Simulation summary

HfO8SnZr2 (space group Amm2, #38), +0.5% biaxial strain in the (010) plane; PBE; E(ε) − E(0) 0.272 meV atom⁻¹; average in-plane stress (tensile positive) 1.020 GPa
SnTe2 (tin ditelluride) (space group Fd-3m, #227), +3% biaxial strain in the (001) plane, other dimensions held; PET-MAD-S 1.6 (machine-learned potential); E(ε) − E(0) 10.22 meV atom⁻¹; average in-plane stress (tensile positive) 1.517 GPa
Pb2ZrTiO6 (lead zirconate titanate 50/50) (space group R3m, #160), +1.6% biaxial strain in the (0001) plane; HSE06 (remark: doubtful: it includes the strain energy of another functional's geometry); E(ε) − E(0) 4.194 meV atom⁻¹
Al2AsIn2N3 (space group Cm, #8), +1.2% uniaxial strain along [010]; PET-OMAD-S (machine-learned potential); E(ε) − E(0) 0.627 meV atom⁻¹; uniaxial stress σ (positive in tension) 0.985 GPa